Calculated properties

formula & space group & theory & E_mix (ref. Fr4HgP2 and Fr4HgAs2, both R-3m) [meV atom⁻¹] \\
\hline
Hg2Fr8As3P & Pm, no. 6 & r2SCAN & 0.417 \\